crystal; space group; case; method; remark; volume difference from the pure host crystal per beryllium atom [Å3]
Ge; Fd-3m; ordered alloy with Be on 1 of 16 Ge sites, neutral Ge15Be cell of symmetry F-43m; r2SCAN; good to about 1 Å³; -11.1